crystal	theory	VBM of the film relative to the substrate [eV]	CBM of the film relative to the substrate [eV]
Fm-3m K2Te(111) on P63mc GaN(11-20)	r2SCAN+rVV10 with HSE06 band edges	0.919	0.501